Calculated properties

Q: What does PBE give for CoNiGeSi (space group P21) (+1% (001) biaxial strain)?
A: The DOS near EF (about ±0.2 eV) is 0.492 states/eV per atom, the elastic strain energy is 1.653 meV/atom and the mean biaxial stress (tension positive) is 2.193 GPa.

Q: What does PBE give for MgEu (space group Pm-3m) (uniaxial strain ε = -3% along [001])?
A: The average electron speed at the Fermi level is 2.245 10⁵ m/s, the maximum site-projected spin moment is 6.608 μ_B, the elastic strain energy is 2.285 meV/atom and the uniaxial stress (tension positive) is -0.607 GPa.